DFT results

At the HSE06 on r²SCAN geometries level, a Zn atom (bonded to 4 O; 2.68 Å from the defect) at an O vacancy (charge +2; the missing O was bonded to 3 In and 1 Zn; nearest metals In at 2.2 Å, In at 2.3 Å, In at 2.6 Å, Zn at 2.7 Å and Ga at 3.1 Å) in amorphous InGaZnO4 quenched at 3 K/ps (remark: such values missed their lab check; a learned potential made the glass) shows a quadrupole coupling C_Q of ⁶⁷Zn of -19.5 MHz.